C15 YPt2 was studied in r²SCAN, where its D(E) averaged from about 0.2 eV below to about 0.2 eV above E_F equals 0.518 states/eV per atom, its G_Hill equals 76.73 GPa, its Hill Young's modulus E_H equals 200.5 GPa, its C11 equals 250.4 GPa, its C12 equals 133.9 GPa and its C44 equals 92.31 GPa.